Simulation summary

A neutral nitrogen vacancy (site 1 of 2) in In3NP2 (Cm) (36-atom host supercell, chemical potentials taken from the elemental phases) was studied in GGA-PBEsol, where its energy of formation equals 0.90 eV.

A neutral indium vacancy in HfPd6In (P4/mmm) (32-atom host supercell, chemical potentials taken from the elemental phases) was studied in r2SCAN meta-GGA, where its energy of formation equals 3.52 eV.

Within HSE06 hybrid DFT, a neutral yttrium-on-zinc antisite in YIrZn4 (F-43m) (24-atom host supercell, chemical potentials taken from the elemental phases) (remark: doubtful: it includes the strain energy of another functional's geometry) is found to have an energy of formation of 3.83 eV.

Within GGA-PBEsol, a neutral molybdenum vacancy (site 2 of 2) in Mo2Rh5Co (Amm2) (32-atom host supercell, chemical potentials taken from the elemental phases) (remark: doubtful) is found to have an energy of formation of 2.81 eV.

A neutral germanium vacancy (site 1 of 7) in SnGe7Se8 (Pm) (32-atom host supercell, chemical potentials taken from the elemental phases) was studied in rev-vdW-DF2 (remark: doubtful: it includes the strain energy of another functional's geometry), where its energy of formation equals 1.59 eV.

Within PET-MAD-S 1.6 (machine-learned potential), a neutral nitrogen vacancy (next to 3 Hf and 3 Y) in Y5Hf3N8 (R-3m) (32-atom host supercell, chemical potentials taken from the elemental phases) is found to have an energy of formation of 4.49 eV.

Within r2SCAN+D3(BJ)-ATM, a neutral potassium vacancy in K2Na3AuO4 (C2/m) (30-atom host supercell, chemical potentials taken from the elemental phases) is found to have an energy of formation of 2.64 eV.

Within r2SCAN meta-GGA, a neutral platinum interstitial in La2ScPt3Si4 (P-4m2) (30-atom host supercell, chemical potentials taken from the elemental phases) is found to have an energy of formation of 0.87 eV.